Calculated properties

Q: What does HSE06+BSE give for SrAl2Se4 (I422)?
A: The RI at 589 nm (incl. excitons) is 2.561.

Q: What does HSE06+BSE give for BaMg2S3 (P-3m1)?
A: The RI at 589 nm (incl. excitons) is 2.575.